2H-copper scandium oxide was studied in DFT (r2SCAN), where its net spin moment equals 0.00 Bohr magnetons per atom.

Zr2N [P42/mnm] was studied in DFT (r2SCAN), where its net spin moment equals 0.00 Bohr magnetons per atom.

TiMo [Cmmm] was studied in DFT (r2SCAN), where its net spin moment equals 0.00 Bohr magnetons per atom.

Within DFT (r2SCAN), monoclinic Zn2Sn2Sb3N [No. 5] is found to have a net spin moment of 0.00 Bohr magnetons per atom.

Sc8ZrN6 [C2/m] was studied in DFT (r2SCAN), where its net spin moment equals 0.00 Bohr magnetons per atom.

Y2ZrN3 [P-3m1] was studied in DFT (r2SCAN), where its net spin moment equals 0.00 Bohr magnetons per atom.

Within DFT (r2SCAN), rhombohedral GaNbF6 [No. 148] is found to have a net spin moment of 0.00 Bohr magnetons per atom.

wurtzite indium monoantimonide [No. 186] was studied in DFT (r2SCAN), where its net spin moment equals 0.00 Bohr magnetons per atom.

Lu2Se [P63/mmc] was studied in DFT (r2SCAN), where its net spin moment equals 0.41 Bohr magnetons per atom.

Within DFT (r2SCAN), orthorhombic Ba3O [No. 67] (remark: the magnetic order is undecided) is found to have a net spin moment of 0.12 Bohr magnetons per atom.

hexagonal HfMn6Sn6 [No. 191] was studied in DFT (r2SCAN), where its net spin moment equals 0.00 Bohr magnetons per atom.

Within DFT (r2SCAN), monoclinic Ca3LaAu2 [No. 11] is found to have a net spin moment of 0.00 Bohr magnetons per atom.

Within DFT (r2SCAN), Hf2CN [R-3m] is found to have a net spin moment of 0.00 Bohr magnetons per atom.

cubic HfSn [No. 198] was studied in DFT (PBEsol), where its net spin moment equals 0.00 Bohr magnetons per atom.

Within DFT (r2SCAN), pyrite-type palladium diarsenide is found to have a net spin moment of 0.00 Bohr magnetons per atom.

half-Heusler ScPtSb [No. 216] was studied in DFT (r2SCAN), where its net spin moment equals 0.00 Bohr magnetons per atom.

Within DFT (r2SCAN), tetragonal TiZn [No. 123] is found to have a net spin moment of 0.00 Bohr magnetons per atom.

Within DFT (r2SCAN), monoclinic BaY2F8 (BYF) [No. 12] is found to have a net spin moment of 0.00 Bohr magnetons per atom.

Ruddlesden-Popper dibarium stannate [No. 139] was studied in DFT (r2SCAN), where its net spin moment equals 0.00 Bohr magnetons per atom.

Within DFT (r2SCAN), orthorhombic CaPdCu4 [No. 65] is found to have a net spin moment of 0.00 Bohr magnetons per atom.

TiW [Cmmm] was studied in DFT (r2SCAN) (remark: the magnetic order is undecided), where its net spin moment equals 0.07 Bohr magnetons per atom.

monoclinic Mg3Co2Ga7 [No. 15] was studied in DFT (r2SCAN), where its net spin moment equals 0.00 Bohr magnetons per atom.

rhombohedral Y3ScO6 [No. 148] was studied in DFT (r2SCAN), where its net spin moment equals 0.00 Bohr magnetons per atom.

Within DFT (r2SCAN), hexagonal V2GaC [No. 194] is found to have a net spin moment of 0.00 Bohr magnetons per atom.